Computed values

Compound, Case, Functional, Remark, Result
solid C6H20N4Si (SMILES CN(C)N[Si](C)(C)NN(C)C), "molecular crystal, space group P-1, 2 formula units per primitive cell", PBE0-D4//rev-vdW-DF2, the same calculation in rev-vdW-DF2 missed its lab check on differences between like compounds; melting and decomposition are ignored, vapour pressure at -25 °C expressed as log₁₀(p/Pa) 1.8
solid Al2(C5H10N)2(Me)4 (C5H10N has SMILES [NH-]C1CCCC1), "molecular crystal, space group P41212, 4 formula units per primitive cell", rev-vdW-DF2, "this method missed its lab check on differences between like compounds; melting and decomposition are ignored; this method overstates metal-organics' vapor pressures, on average over tenfold; this functional's sublimation energies depend on the pseudopotentials", vapour pressure at 25 °C expressed as log₁₀(p/Pa) -3.8; vapour pressure at 100 °C expressed as log₁₀(p/Pa) 0.5; vapour pressure at 150 °C expressed as log₁₀(p/Pa) 2.6; vapour pressure at 200 °C expressed as log₁₀(p/Pa) 4.1; temperature giving 1 Torr saturation vapor pressure over the solid 411 K
solid Y(hfac)3(C4H6N2)2 (C4H6N2 has SMILES Cn1ccnc1), "molecular crystal, space group C2/c, 2 formula units per primitive cell, hypothetical packing copied from the Dy analogue, an ordered model of a disordered crystal", r2SCAN+rVV10//rev-vdW-DF2, the same calculation in rev-vdW-DF2 missed its lab check on differences between like compounds; melting and decomposition are ignored; a very soft mode may overstate the entropy and pressure, vapour pressure at 25 °C expressed as log₁₀(p/Pa) -9.6; vapour pressure at 75 °C expressed as log₁₀(p/Pa) -4.9; vapour pressure at 125 °C expressed as log₁₀(p/Pa) -1.5; vapour pressure at 175 °C expressed as log₁₀(p/Pa) 1.2; temperature giving 1 Torr saturation vapor pressure over the solid 468 K
solid Pt(C8H8F6NO2)2 (C8H8F6NO2 has SMILES COCCN=C(C=C([O-])C(F)(F)F)C(F)(F)F), "molecular crystal, space group P-1, 2 formula units per primitive cell, hypothetical packing copied from the Pd analogue, an ordered model of a disordered crystal", PBE0-D4//rev-vdW-DF2, "the same calculation in rev-vdW-DF2 missed its lab check on differences between like compounds; melting and decomposition are ignored; this method overstates metal-organics' vapor pressures, on average over tenfold", vapour pressure at 25 °C expressed as log₁₀(p/Pa) -0.3; vapour pressure at 75 °C expressed as log₁₀(p/Pa) 2.6; vapour pressure at 125 °C expressed as log₁₀(p/Pa) 4.7; vapour pressure at 175 °C expressed as log₁₀(p/Pa) 6.3; temperature giving 1 Torr saturation vapor pressure over the solid 339 K